DFT results

| compound | system | theory | remark | result |
|---|---|---|---|---|
| hydroxylated (001) surface of monoclinic ZrO₂ with 7.5 bridging OH groups per nm² | surface Zr atom (bonded to 6 O, and to O of the adsorbate; 1.1 Å below the adsorbate-free surface's top heavy atom) beside the adsorbed product of the step O-Hf(NMe2)3* + H2O → O-Hf(NMe2)2(OH)* + HNMe2 (earlier: Hf(NMe2)4 binds at O-H and loses NMe2 as HNMe2), coverage 0.93 per nm² | HSE06 ΔSCF on r2SCAN+rVV10 geometries | its lab check passed, but had no case like this; the product may have lower forms; less sure for a transition metal in a compound | core-level Zr 3d5/2 binding-energy shift (relative to the substrate's own line) -0.05 eV |
| amorphous SiO₂ with 4.1 OH groups/nm² | Zr atom (in C2H6NZr; bonded to N, and to 4 O of the surface) of the adsorbed product of the step O-H* + (O)2Zr(NMe2)2* → (O)3Zr(NMe2)* + HNMe2 (earlier: Zr(NMe2)4 binds at O-H and loses NMe2 as HNMe2, then the grafted group loses NMe2 as HNMe2 to another O-H), coverage 0.69 per nm² | PBEsol ΔSCF on r2SCAN+rVV10 geometries | not checked against measurements; one small patch, and a learned potential made the glass; the surface is metastable, as it has a lower form; the product may have lower forms; less sure for a transition metal in a compound | core-level Zr 3d5/2 binding-energy shift (relative to Zr bonded to 4 N in gaseous Zr(NMe2)4) 2.46 eV |